Simulation summary

[LAK on r²SCAN geometries] low-density a-InGaZnO4 model with ρ = 4.75 g·cm⁻³, In atom (bonded to 5 O; 2.95 Å from the defect) at interstitial H (charge +1; as a hydroxyl; nearest metals Ga at 2.5 Å, Ga at 2.5 Å, Zn at 2.6 Å, In at 2.9 Å and In at 3.2 Å) (remark: such values missed their lab check, which had only other elements; a learned potential made the glass; the structure isn't a minimum in HSE06): quadrupole coupling C_Q of ¹¹⁵In = -222 MHz